With hybrid DFT (HSE06), we obtain for Li on Ga's site next to interstitial Be in wurtzite GaN (P63mc) (charge +1, spin 1/2, about Cs symmetry, nucleus: Ga with 4 N at 1.94 to 1.95 Å, 3.49 Å from the atom with the most spin) (remark: the isotropic part lacks core polarization) a Fermi contact term for ⁶⁹Ga of -11.6 MHz and a dipolar hyperfine coupling T(⁶⁹Ga) (A∥ = A_iso + 2T) of 0.49 MHz.